Calculated properties

Crystal	Case	Method	Remark	O 1s CLS (ref. O bonded to C and Si in Si(OEt)4 gas) [eV]	Initial-state part of the O 1s shift (relative to O bonded to C and Si in gaseous Si(OEt)4) [eV]	Final-state (screening) part of the O 1s shift (relative to O bonded to C and Si in gaseous Si(OEt)4) [eV]
bare non-crystalline InGaZnO4	O atom (in C2H5O; bonded to C, and to 2 Zn of the surface) of reacted Si(OEt)4 (split into C6H15O3Si (on O and Zn) and C2H5O (on Zn)), adsorbate coverage of 0.86 per nm²	r²SCAN ΔSCF on r²SCAN+rVV10 geometries	not checked against measurements; one small patch, and a learned potential made the glass; other products may be lower	-0.57	1.08	-1.65